With BLYP, we obtain for AuAg (space group P21/m) a theoretical band gap Eg of 0.00 eV.
Calculations on Mg2TiSiN4 (space group Pmn21) with N12-SX yield a theoretical band gap Eg of 4.13 eV.